r2SCAN meta-GGA run on UCo₆Ge₆ (uranium cobalt germanide) [P6/mmm, No. 191] finished: modulus of rigidity (G) = 89 GPa, elastic modulus (E) = 229 GPa
HSE06 (on a learned potential's structures, which DFT didn't relax again where its forces were small, with any size correction from that potential's own relaxations, and in HSE06's lattice) run on MgVO₃ (magnesium vanadium oxide) [Cmcm, No. 63] (remark: here with no correction for the supercell's size) finished: E_m (Cu_i, lowest-barrier path, HSE06) = 0.164 eV
r2SCAN meta-GGA run on HfTi₂N₄ (hafnium titanium nitride) [Cmcm, No. 63], interstitial F atom (Fᵢ) (remark: with one N atom pushed out of its site) finished: ΔV on adding one F atom = 10.0 Å3
the study of adsorption in HSE06 (starting from r2SCAN's structures) run on K₂FeF₅ (potassium iron fluoride) [Pnma, No. 62], (001) surface finished: ΔE_ads(CO) at the HSE06 level = -0.09 eV
r2SCAN meta-GGA run on Pr₅Si₄ (praseodymium silicide) [P4₁2₁2, No. 92], (101) surface finished: surface energy γ = 1.0 J m⁻²
r2SCAN meta-GGA run on ZnHf₆N₃ (zinc hafnium nitride) [P2₁/m, No. 11], (301̄) surface finished: WF = 4.0 eV
r2SCAN meta-GGA run on HfSe [P-6m2] finished: elongation of the Wulff shape = 1, flatness of the equilibrium crystal shape = 1.04, area fraction of the dominant facet family in the Wulff shape = 50 %, ⟨γ⟩_Wulff = 1.45 J m⁻², formation energy ΔE_f for a 5 nm crystallite = -1.115 eV atom⁻¹, sphericity of the Wulff shape = 0.98
r2SCAN+rVV10 run on NaAlSe₂ (sodium aluminum selenide) [I4̄2d, No. 122] finished: enthalpy of formation = -1.2 eV atom⁻¹
r2SCAN+U run on CaCu₂O₄ (calcium copper oxide) [I4₁/a, No. 88] finished: enthalpy of formation = -1.6 eV atom⁻¹
RPBE run on Zr₁₅N₁₆ (zirconium nitride) [P1̄, No. 2], compare: elements finished: volume V from the Hammer–Hansen–Nørskov functional (RPBE) = 12.61 A^3/atom, RPBE formation energy = -1.516 eV atom⁻¹
r2SCAN meta-GGA run on Sc₂CoZn intermetallic [P4/mmm, No. 123], (110) surface finished: surface energy γ = 1.6 J m⁻²
r2SCAN meta-GGA run on Sr₃Au₃Al₂ intermetallic [Cmcm, No. 63] finished: crystal density = 7.31 g/cc, ΔE vs. competing phases = 32 meV/atom, E_coh = 3.54 eV atom⁻¹, density of states at the Fermi level = 0.45 per eV per atom
r2SCAN meta-GGA run on NdNi4In [F-43m] finished: modulus of rigidity (G) = 48 GPa, elastic modulus (E) = 130 GPa
HSE06+D3 run on Bi₂CdS₄ (bismuth cadmium sulfide) [R3̄m, No. 166] finished: enthalpy of formation = -0.5 eV atom⁻¹
r2SCAN meta-GGA run on LaCu₂Si₂ (lanthanum copper silicide) [I4/mmm, No. 139] finished: crystal density = 6.28 g/cc, E_coh = 4.83 eV atom⁻¹, density of states at the Fermi level = 0.28 per eV per atom
r2SCAN, against HSE06's band edges run on Bi3Ga5O12 [Ia-3d], interstitial Mg finished: donor ionisation energy (E_C − E_D) = 1.39 eV, deepest defect energy level (above the VBM or below the CBM, whichever is closer) = 1.39 eV
r2SCAN meta-GGA run on YHfZr₂N₄ (yttrium hafnium zirconium nitride) [Cmmm, No. 65] finished: magnetic moment = 0.0 μB/atom
r2SCAN meta-GGA run on Ni₃Si₂ (nickel silicide) [Cmcm, No. 63], interstitial B atom (Bᵢ) finished: binding energy of an extra boron atom to the host lattice = -1.22 eV, ΔV on adding one B atom = 7.0 Å3, difference in total cell magnetic moment (with minus without one interstitial B atom) = 0.00 μB
DD-r2SCANH with spin-orbit coupling run on Cd3 S1 Te2 [Imm2, No. 44] finished: DD-r²SCANH direct–fundamental gap difference E_g,dir − E_g = 0.00 eV
DFT (PBEsol) run on HfTi2Ge [Cmcm] finished: modulus of rigidity (G) = 79 GPa, elastic modulus (E) = 198 GPa
r2SCAN+rVV10 run on Nb₃Se₄ (niobium selenide) [P6₃/m, No. 176] finished: proportion of the equilibrium crystal habit covered by {0001} faces = 0.0 %
r2SCAN meta-GGA run on NbFeBe intermetallic [Imma, No. 74] finished: mean atomic volume = 12 A^3/atom
r2SCAN+D4 run on I4 O3 W2 [C2/m, No. 12] finished: E_exfol = 12.6 meV Å⁻², depth of the highest occupied state below the vacuum level in an isolated layer = 4.83 eV, total magnetic moment per area of an isolated single layer = 1.0 μB per nm², computed bandgap difference ΔE_g (isolated layer minus bulk crystal) = 0.00 eV, vacuum level offset ΔE_vac between the two sides of an isolated layer = 0.00 eV
r2SCAN meta-GGA run on μ-phase Ta₇Fe₆ finished: bulk modulus B = 202 GPa
r2SCAN meta-GGA run on Ba₃Rh₄Sn₄ intermetallic [I4̄3m, No. 217] finished: enthalpy of formation = -0.7 eV atom⁻¹
HSE06 hybrid DFT run on Li₂CaTiO₄ (lithium calcium titanium oxide) [I4̄2m, No. 121] finished: computed bandgap energy = 6.2 eV
r2SCAN, harmonic run on Sr₃Lu₄O₉ (strontium lutetium oxide) [R3, No. 146] finished: lowest optical phonon frequency ω_opt(Γ) in r2SCAN (< 0 if imaginary) = 76 cm-1, highest optical phonon frequency at the Gamma point calculated with r2SCAN without LO/TO splitting = 674 cm-1, minimum r2SCAN phonon frequency at cell-doubling zone-boundary points (negative if imaginary) = 43 cm-1, r2SCAN most negative phonon frequency (0 if no imaginary modes) = 0 cm-1, maximum phonon energy ħω_max (r²SCAN) = 676 cm-1, mode-averaged phonon frequency ω_avg from the r2SCAN meta-GGA = 273 cm-1
r2SCAN meta-GGA run on Ga1 Ge1 Se3 [P3̄1m, No. 162] finished: electronic contribution to the dielectric constant from r2SCAN = 9.20
r2SCAN meta-GGA run on CaFe₂Si₂ (calcium iron silicide) [I4/mmm, No. 139] finished: bulk modulus B = 93 GPa
r2SCAN with the RPA's correction run on Pt7Ge [Fm-3m], neutral Pt vacancy finished: RPA-corrected E_f(V_Pt) = 0.86 eV
r2SCAN meta-GGA run on Sc₂HfTaN₄ (scandium hafnium tantalum nitride) [P6̄m2, No. 187], neutral N-site vacancy (V_N), N-rich conditions finished: formation energy E_f = 3.7 eV
HSE06 hybrid DFT run on Au1 Cu1 S4 Sn1 Zn1 [I4̄, No. 82] finished: computed minimum vertical gap between the valence and conduction bands = 0.95 eV, computed SOC-corrected band gap = 0.88 eV